Simulation summary

Compound & Symmetry & Case & Theory & Remark & Hole eff. mass (directional harmonic avg.) [m_e] \\
\hline
KRb5Ag2Br4 & C2/m, #12 & [100] axis strained uniaxially by -1.5% & r²SCAN & doubtful & 1.542 \\
Cu2BiInSe4 & I-42m & - & LDA & - & 1.255 \\